First-principles data

OH-terminated α-cristobalite SiO2(101) with 4.9 single Si-OH groups per nm², band of the torsion of OH bonded to Si (one mode per cell) at the reacting site after the step O-SiMe3* + SiH(NMe2)3 → O-SiH(NMe2)2* + SiMe3(NMe2) (earlier: SiMe3(NMe2) binds at O-H and loses NMe2 as HNMe2), 1.6 nm² surface cell by r2SCAN+rVV10 (remark: the product may have lower forms) -> contribution of the assigned motion to the band 48 %